Calculated properties

compound & system & functional & remark & binding energy to the wall (positive if they attract) [eV] & size of its energy difference between the two domains [eV] \\
\hline
Bi-for-Hf substitution at the (010)-plane 180° ferroelectric domain wall in o-phase (Pca2_1) Hf₀.₅Zr₀.₅O₂ & Pbca-like wall with tetragonal mode reversed and polar layers in registry, layered cation order along c, q = -1, defect at (0, 0, 0) in the nonpolar parent cell, one defect per 53 Å² of wall & LDA on r2SCAN+rVV10 geometries & not checked against measurements; uncorrected for its images' field, which can attract the wall & 0.062 & 0.001 \\
Ca in place of Pb at the head-to-tail 90° domain wall on (101) in tetragonal PbTiO3 & charge 0, defect at (0, 0, 0) of the non-polar parent's cell, one defect per 89 Å² of wall & HSE06 on r2SCAN+rVV10 geometries & not checked against measurements & 0.007 & 0.005 \\